{"compound": "BiHgO2Br", "space_group": "C2/c", "system": "temperature: 300, doping: 18", "method": "scattering in proportion to the density of states in r²SCAN with spin-orbit coupling", "thermopower at 300 K for electron doping of 10¹⁸ cm⁻³ (scattering rate ∝ DOS) [uV/K]": -347, "Seebeck coefficient α (p-type, carrier concentration 10¹⁸/cm³, 300 K, τ(E) ∝ 1/DOS(E)) [uV/K]": 579}